tetragonal tungsten disilicide (partner: TiN(001)) was studied in DFT-r2SCAN, where its r2SCAN-calculated adhesion work W$_{adh}$ at the interface with TiN(001) equals 2.87 J/m^2.